First-principles data

| Compound | Space group | Theory | Largest longitudinal piezoelectric stress constant [C m⁻²] | Maximum longitudinal piezoelectric coefficient d33* [pC/N] | Maximum shear piezoelectric charge constant [pC/N] | Magnitude of the piezoelectric charge constant under hydrostatic pressure [pC/N] | Highest longitudinal piezoelectric coefficient g [mV m/N] | max. coupling kt² [%] |
|---|---|---|---|---|---|---|---|---|
| In₂MgO₆Sn | R3 | r2SCAN | 0.86 | 3.9 | 3.6 | 3.5 | 32.8 | 2.7 |
| stannite copper zinc germanium sulfide | I4̄2m | r2SCAN | 0.09 | 0.9 | 1.9 | 0.0 | 9.2 | 0.1 |
| AuGaS₂ | Cc | r2SCAN | 0.44 | 6.5 | 11.7 | 5.9 | 80.2 | 2.4 |
| benitoite-type BaGe₃O₉Ti | - | r2SCAN | 0.11 | 1.1 | 2.1 | 0.0 | 10.7 | 0.1 |
| AlNb₃O₂₄P₆ | R3 | r2SCAN | 0.11 | 2.3 | 2.7 | 1.4 | 25.4 | 0.2 |
| O₁₂V₅ | C2 | r2SCAN+U and HSE06 | 0.71 | 16.8 | 22.7 | 8.2 | 149 | 5.5 |
| Ag₂CaS₄Si | I222 | r2SCAN | 0.60 | 22.0 | 45.8 | 0.0 | 152 | 3.9 |
| BaMg₃N₄Ti | Cm | r2SCAN | 0.33 | 2.7 | 4.2 | 0.9 | 19.8 | 0.4 |
| HgCd3S4 | P-43m | r2SCAN+rVV10 and r2SCAN | 0.50 | 10.6 | 18.4 | 0.0 | 97.5 | 2.5 |
| Ce3BeCrS7 | P63 | r2SCAN+U and PBEsol+U | 1.21 | 19.4 | 20.0 | 8.8 | 101 | 9.3 |
| ordered CdGe₀.₅Si₀.₅As₂ | I4̄ | r2SCAN+rVV10 and r2SCAN | 0.07 | 0.8 | 3.3 | 0.0 | 6.0 | 0.0 |
| BiCaO₃ | R3 | r2SCAN | 1.26 | 10.5 | 19.1 | 9.4 | 60.5 | 5.6 |
| AuI₄O₁₂Rb | C2 | r2SCAN | 0.56 | 15.8 | 31.9 | 16.1 | 178 | 9.4 |
| AlGaS₅Sr₂ | Cmc2₁ | r2SCAN | 0.48 | 6.4 | 8.9 | 6.7 | 54.1 | 2.2 |
| melilite-type barium magnesium disilicate | - | r2SCAN | 0.00 | 0.1 | 2.7 | 0.0 | 0.9 | 0.0 |
| defect chalcopyrite cadmium indium telluride | I4̄ | r2SCAN+rVV10 and r2SCAN | 0.19 | 4.6 | 9.0 | 0.0 | 44.5 | 0.6 |